low-density a-InGaZnO4 model with ρ = 4.75 g·cm⁻³, In atom (bonded to 5 O; to 6 O without the defect; 2.73 Å from the defect) at an O vacancy (charge +2; the missing O was bonded to 2 In and 1 Ga; nearest metals Ga at 1.7 Å, In at 2.5 Å, In at 2.7 Å, Zn at 3.1 Å and In at 3.4 Å) | r2SCAN meta-GGA (remark: not checked against measurements; a learned potential made the glass; without the cell's charged background, about 0.2 eV higher per unit of positive charge; with the core hole its sign may differ) | In 1s BE shift (initial state only) vs. mean In BE of the defect-free film 0.28 eV | change in the atom's initial-state In 1s binding energy on introducing the defect 0.45 eV